Calculations on CaAg2PbSSe3 (space group P1) with mTASK yield a density of states within about 0.2 eV of the Fermi energy of 0.412 states/eV per atom.
With r2SCAN+rVV10, we obtain for Ti3IrPt2Si3 (space group P3m1) (remark: doubtful: the average over energy may be far from the value at the Fermi level itself, and can even change the other way) a density of states within about 0.2 eV of the Fermi energy of 0.486 states/eV per atom.
With DFT (LDA), we obtain for Pd7Ge (space group Fm-3m) a density of states within about 0.2 eV of the Fermi energy of 1.321 states/eV per atom.
Calculations on Fe3Co (space group Immm) ((010) biaxial strain, ε = +4.5%) with BEEF-vdW yield a density of states within about 0.2 eV of the Fermi energy of 0.511 states/eV per atom, an avg. Fermi velocity vF of 4.352 10⁵ m/s, a spin polarization near EF of -35.61 % and a maximum spin magnetic moment on a single atom of 2.740 Bohr magnetons.
Calculations on AgAlSe2 (space group R3m) with vdW-DF-cx yield a density of states within about 0.2 eV of the Fermi energy of 0.147 states/eV per atom.
Calculations on Co2Pt4AuCu (space group P4mm) with LDA (VWN) yield a density of states within about 0.2 eV of the Fermi energy of 0.919 states/eV per atom, a spin polarization near EF of -45.23 % and a maximum spin magnetic moment on a single atom of 1.892 Bohr magnetons.
With DFT (LDA), we obtain for Sc5SiSeS3 (space group Cm) a density of states within about 0.2 eV of the Fermi energy of 0.454 states/eV per atom.
With AM05, we obtain for LiLaPt2Al2 (space group P-3m1) a density of states within about 0.2 eV of the Fermi energy of 0.640 states/eV per atom.
Calculations on RuS2 (space group P42/mnm) with DFT (r2SCAN) yield a density of states within about 0.2 eV of the Fermi energy of 0.361 states/eV per atom.
With HSEsol, we obtain for CoPtPd2 (space group Pmm2) a density of states within about 0.2 eV of the Fermi energy of 0.470 states/eV per atom, a spin polarization near EF of -25.36 % and a maximum spin magnetic moment on a single atom of 2.488 Bohr magnetons.
Calculations on Sc3GaO (space group Pm-3m) with DFT (r2SCAN) yield a density of states within about 0.2 eV of the Fermi energy of 0.590 states/eV per atom.
With MS-PBEl, we obtain for Ba2MoWO6 (space group Fm-3m) a density of states within about 0.2 eV of the Fermi energy of 0.170 states/eV per atom, a spin polarization near EF of -66.40 % and a maximum spin magnetic moment on a single atom of 1.858 Bohr magnetons.
With hybrid DFT (HSE06), we obtain for NbCo4Pt (space group F-43m) ((001) biaxial strain, ε = +3%) a density of states within about 0.2 eV of the Fermi energy of 0.354 states/eV per atom, a spin polarization near EF of -61.02 % and a maximum spin magnetic moment on a single atom of 2.120 Bohr magnetons.
Calculations on La2Zn5In3 (space group P-4m2) with DFT (PBEsol) (remark: doubtful) yield a density of states within about 0.2 eV of the Fermi energy of 0.342 states/eV per atom.
Calculations on Sc4SnAsTe2 (space group P2/m) (lattice parameters set to Sc4GeAsTe2 values) with DFT (r2SCAN) yield a density of states within about 0.2 eV of the Fermi energy of 0.331 states/eV per atom, a GH of 48.92 GPa, a Young's modulus (Voigt–Reuss–Hill average) of 123.3 GPa, an isotropic Poisson ratio (VRH) of 0.261, a polycrystalline P-wave velocity of 5.174 km/s and a transverse wave speed cT in a polycrystalline solid of 2.945 km/s.
With DFT (r2SCAN), we obtain for Ru2FeAl (space group Fm-3m) (remark: not the ground state) a density of states within about 0.2 eV of the Fermi energy of 0.693 states/eV per atom, an avg. Fermi velocity vF of 3.540 10⁵ m/s, a spin polarization near EF of 61.47 %, a GH of 131.5 GPa, a Young's modulus (Voigt–Reuss–Hill average) of 332.0 GPa and a single-crystal elastic constant C11 of 360.7 GPa.
With LAK, we obtain for SrCu4Ge3 (space group P4/mmm) (lattice parameters set to SrAg4Ge3 values) a density of states within about 0.2 eV of the Fermi energy of 0.445 states/eV per atom.
With SOGGA, we obtain for SrNiPdSi (space group P63mc) a density of states within about 0.2 eV of the Fermi energy of 0.550 states/eV per atom and a relative energy vs. the R3m polymorph of -1.32 meV/atom.
Calculations on MgCoIrSn (space group F-43m) with revTPSS yield a density of states within about 0.2 eV of the Fermi energy of 0.425 states/eV per atom, an avg. Fermi velocity vF of 5.143 10⁵ m/s, a spin polarization near EF of 42.67 % and a maximum spin magnetic moment on a single atom of 0.670 Bohr magnetons.
Calculations on Ti2V2CN3 (space group Cmmm) with vdW-DF3-opt1 yield a density of states within about 0.2 eV of the Fermi energy of 0.522 states/eV per atom.
With AM05, we obtain for Sr3Ga2As4 (space group C2/m) (uniaxially strained by +1% along [010]) a density of states within about 0.2 eV of the Fermi energy of 0.081 states/eV per atom.
With PBEsol+SOC, we obtain for Co4PdCu (space group P-6) (uniaxially strained by -0.8% along [11-20]) a density of states within about 0.2 eV of the Fermi energy of 0.960 states/eV per atom, a maximum spin magnetic moment on a single atom of 1.717 Bohr magnetons and a maximum magnitude of the site-projected orbital moment of 0.074 Bohr magnetons.
With DFT (PBEsol), we obtain for Sr2Ti2Sb2OF2 (space group I4/mmm) ((001) biaxial strain, ε = +1%) a density of states within about 0.2 eV of the Fermi energy of 0.413 states/eV per atom, an energy relative to the unstrained structure of 1.742 meV/atom and an avg. in-plane stress (+ = tension) of 1.585 GPa.
Calculations on Cu3Au-type Pt3In (uniaxially strained by +1.6% along [110]) with OFR2 yield a density of states within about 0.2 eV of the Fermi energy of 0.744 states/eV per atom, an avg. Fermi velocity vF of 4.009 10⁵ m/s, an energy relative to the unstrained structure of 2.318 meV/atom and a σ (uniaxial, tension positive) of 2.793 GPa.
With optB88-vdW, we obtain for Mn (space group P63/mmc) (at a pressure of 10 GPa) a density of states within about 0.2 eV of the Fermi energy of 1.296 states/eV per atom.
With r2SCAN-L, we obtain for Ni3Te4 (space group R-3m) (at a pressure of 15 GPa) a density of states within about 0.2 eV of the Fermi energy of 0.636 states/eV per atom.
Calculations on ZrSn2S2Te2Se2 (space group C2/m) with r2SCAN+D3(BJ) yield a density of states within about 0.2 eV of the Fermi energy of 0.235 states/eV per atom.
With v2-sregTM, we obtain for YLuSb (space group P4/nmm) (lattice parameters set to YScSb values) a density of states within about 0.2 eV of the Fermi energy of 0.703 states/eV per atom.
With DFT (LDA), we obtain for ScNbRuIn (space group P4mm) a density of states within about 0.2 eV of the Fermi energy of 0.829 states/eV per atom and an avg. Fermi velocity vF of 2.261 10⁵ m/s.
Calculations on TaPt3 (space group I4/mmm) with DFT (PBEsol) yield a density of states within about 0.2 eV of the Fermi energy of 0.341 states/eV per atom, a GH of 120.2 GPa, a Young's modulus (Voigt–Reuss–Hill average) of 316.8 GPa, a single-crystal elastic constant C11 of 409.6 GPa, a single-crystal elastic constant C12 of 251.4 GPa and a single-crystal elastic constant C13 of 222.8 GPa.
With DFT (PBEsol), we obtain for NbCrIr6 (space group P4/mmm) a density of states within about 0.2 eV of the Fermi energy of 0.661 states/eV per atom, a spin polarization near EF of 37.16 % and a maximum spin magnetic moment on a single atom of 1.615 Bohr magnetons.
With MS1, we obtain for AuCu4Mg3Zn (space group Fmm2) a density of states within about 0.2 eV of the Fermi energy of 0.289 states/eV per atom.